Simulation summary

Formula	Symmetry	System	Theory	Remark	Result
intermetallic Sc2MnNiAu8	No. 139	-	LDA (VWN)	-	density of states within about 0.4 eV of the Fermi energy 0.548 states/eV per atom; spin polarisation near the Fermi level -11.24 %; largest local magnetic moment (spin contribution) 3.877 Bohr magnetons
ZrTi7C2N2	No. 44	-	r²SCAN	-	density of states within about 0.4 eV of the Fermi energy 0.551 states/eV per atom; ω_max(Γ) of the simulation cell 675.1 cm^-1; energy relative to the composition-weighted average of Zr4CN and Ti4CN in their Cmmm forms 24.19 meV atom⁻¹
intermetallic Ta3Nb2Bi	No. 65	-	PBEsol	-	density of states within about 0.4 eV of the Fermi energy 0.735 states/eV per atom; ω_max(Γ) of the simulation cell 221.2 cm^-1; energy relative to the composition-weighted average of Nb5Bi and Ta5Bi in their Cmmm forms 11.94 meV atom⁻¹
Sr2Ca2Ru4SiGe3	No. 107	+1.6% (001) biaxial strain	HSE06	-	density of states within about 0.4 eV of the Fermi energy 0.251 states/eV per atom; elastic strain energy 6.651 meV atom⁻¹; mean in-plane normal stress in the tension-positive convention 2.968 GPa
Hg3SbAs2P3	P31m	-	HSE06+D3(BJ)	-	density of states within about 0.4 eV of the Fermi energy 0.057 states/eV per atom; ω_max(Γ) of the simulation cell 419.6 cm^-1
Y6C3Se2S	No. 12	P = 3 GPa	r2SCAN+SOC	-	density of states within about 0.4 eV of the Fermi energy 0.070 states/eV per atom
FeBe3	P4/mmm	-	rev-vdW-DF2	not the ground state	density of states within about 0.4 eV of the Fermi energy 0.539 states/eV per atom; largest local magnetic moment (spin contribution) 0.995 Bohr magnetons
OsO2	Pa-3	-	r²SCAN	-	density of states within about 0.4 eV of the Fermi energy 0.495 states/eV per atom